YFe2Ga2C (space group P4/mmm) / DFT (r2SCAN) / near-Fermi-level density of states (DOS, window half-width ≈ 0.2 eV) 0.496 states/eV per atom
InSnSb (space group P63mc), -1.2% uniaxial deformation along [0001] / DFT-PBEsol (remark: doubtful) / near-Fermi-level density of states (DOS, window half-width ≈ 0.2 eV) 0.412 states/eV per atom
Pt2CuLi (space group Pmmm), at the lattice parameters of Pt2CuZn / WC / near-Fermi-level density of states (DOS, window half-width ≈ 0.2 eV) 0.771 states/eV per atom / average Fermi velocity 3.821 10⁵ m/s
HfPdZn4 (space group P4/mmm) / hybrid DFT (HSE06) / near-Fermi-level density of states (DOS, window half-width ≈ 0.2 eV) 0.393 states/eV per atom
Nb2VB4 (space group Immm) / HSEsol / near-Fermi-level density of states (DOS, window half-width ≈ 0.2 eV) 0.276 states/eV per atom
ZrTaSi (space group P-62m) / OFR2 / near-Fermi-level density of states (DOS, window half-width ≈ 0.2 eV) 0.938 states/eV per atom
LaZnSi (space group P-6m2), (0001) in-plane biaxial strain of +1% / r2SCAN-L / near-Fermi-level density of states (DOS, window half-width ≈ 0.2 eV) 0.701 states/eV per atom / average Fermi velocity 3.222 10⁵ m/s / strain-induced change in total energy 2.054 meV atom⁻¹ / mean in-plane stress (negative in compression) 1.853 GPa
TaNb3Ni2 (space group Amm2) / HISS / near-Fermi-level density of states (DOS, window half-width ≈ 0.2 eV) 0.609 states/eV per atom
In2NP (space group R3m) / hybrid DFT (HSE06) / near-Fermi-level density of states (DOS, window half-width ≈ 0.2 eV) 0.058 states/eV per atom
Pb4Bi2O (space group I4/mmm), on the lattice of Ca4Bi2O / DFT (r2SCAN) / near-Fermi-level density of states (DOS, window half-width ≈ 0.2 eV) 0.197 states/eV per atom
PbC2Si5 (space group Cm) / r2SCAN+SOC / near-Fermi-level density of states (DOS, window half-width ≈ 0.2 eV) 0.264 states/eV per atom
HfTiCo2W2 (space group Imm2) / DFT-PBEsol / near-Fermi-level density of states (DOS, window half-width ≈ 0.2 eV) 1.239 states/eV per atom / modulus of rigidity (Hill average) 80.81 GPa / VRH Young's modulus 216.2 GPa / Poisson's ratio (Voigt–Reuss–Hill average) 0.338 / longitudinal acoustic velocity (polycrystalline average) 4.991 km s⁻¹ / transverse acoustic velocity v_T in polycrystalline form 2.472 km s⁻¹